First-principles data

We ran r2SCAN on the (001) facet of Zr6N5 [I4/mmm, tetragonal] and found that its surface formation energy is 1.55 J/m2. We ran r2SCAN on the (100) facet of ErLuH2O2 [P-4m2, tetragonal] and found that its surface formation energy is 1.08 J/m2. We ran r2SCAN on the (110) facet of BeCdSi2P4 [I-4, tetragonal] and found that its surface formation energy is 0.93 J/m2. We ran r2SCAN on the (010) facet of BaSn4 [Cmcm, orthorhombic] and found that its surface formation energy is 0.33 J/m2. When the (100) facet of La3In5O12 [Ia-3d, cubic] is calculated with r2SCAN (remark: may be polar), the surface formation energy is 1.30 J/m2. When the (01-15) surface of Na4CaBi2 [R-3m] is calculated with r2SCAN+rVV10, the surface formation energy is 0.47 J/m2. When the (214) surface of Ga7AlSb4As4 [Pm] is calculated with r2SCAN+rVV10, the surface formation energy is 0.74 J/m2. When the (101) facet of MnIn [P4/mmm, tetragonal] is calculated with r2SCAN, the surface formation energy is 0.72 J/m2. We ran r2SCAN+rVV10 on the (101) facet of KMg2BiSe [P21/c, monoclinic] and found that its surface formation energy is 0.45 J/m2. We ran r2SCAN on the (21-31) facet of VWMo [P3m1, trigonal] and found that its surface formation energy is 3.67 J/m2. We ran r2SCAN+rVV10 on the (132) facet of AgSi2P3 [Imm2, orthorhombic] and found that its surface formation energy is 0.96 J/m2. When the (001) facet of LiSrO [P4/nmm, tetragonal] is calculated with r2SCAN, the surface formation energy is 0.53 J/m2. When the (100) surface of PbTa2O6 [C2/c] is calculated with r2SCAN, the surface formation energy is 0.58 J/m2. When the (101) facet of Be2PdSe2S [P-4m2, tetragonal] is calculated with r2SCAN (remark: may be polar), the surface formation energy is 0.74 J/m2. We ran r2SCAN on the (110) facet of LiBeSb [F-43m, cubic] and found that its surface formation energy is 0.79 J/m2. When the (210) surface of Fe3Ni [Pm-3n] is calculated with r2SCAN, the surface formation energy is 2.39 J/m2. When the (021) facet of Ag2SiTe3 [Cc, monoclinic] is calculated with r2SCAN+rVV10 (remark: may be polar), the surface formation energy is 0.40 J/m2. When the (001) facet of TaWSi4 [P4/mmm, tetragonal] is calculated with r2SCAN+rVV10, the surface formation energy is 2.73 J/m2. When the (210) surface of Mo6IrSi [Pm-3] is calculated with PBEsol, the surface formation energy is 3.08 J/m2. When the (0001) facet of MgHfTaN3 [P63mc, hexagonal] is calculated with r2SCAN, the surface formation energy is 2.22 J/m2. When the (311) facet of Ir2As [Fm-3m, cubic] is calculated with r2SCAN, the surface formation energy is 1.76 J/m2. When the (110) facet of andalusite (Al2SiO5) is calculated with r2SCAN, the surface formation energy is 0.82 J/m2. We ran r2SCAN on the (0001) facet of Ca2BeSiF2 [P63/mmc, hexagonal] and found that its surface formation energy is 0.48 J/m2. When the (321) facet of Ru3Ge4Sb3 [Im-3m, cubic] is calculated with r2SCAN, the surface formation energy is 0.99 J/m2. We ran r2SCAN on the (331) facet of ordered Mg0.125Zn0.875O [F-43m, cubic] (remark: may be polar) and found that its surface formation energy is 1.50 J/m2. When the (10-10) surface of Pb3Sb4O9 [R3] is calculated with r2SCAN, the surface formation energy is 0.21 J/m2. We ran r2SCAN on the (331) facet of D03 Cu3Al and found that its surface formation energy is 1.73 J/m2. We ran r2SCAN on the (40-1) facet of V3W6Mo2 [C2/m, monoclinic] and found that its surface formation energy is 3.59 J/m2. When the (10-11) facet of Ni4SiP7 [R3, rhombohedral] (different cut, spin-unpolarized) is calculated with r2SCAN, the surface formation energy is 1.12 J/m2. When the (010) surface of KAgTa2Si4O14 [Pc] is calculated with r2SCAN, the surface formation energy is 1.11 J/m2. We ran r2SCAN on the (010) facet of CsNb3O8 [Cmcm, orthorhombic] and found that its surface formation energy is 0.29 J/m2. When the (100) facet of Mn5Fe4As2Se5 [C2/m, monoclinic] is calculated with r2SCAN, the surface formation energy is 0.37 J/m2.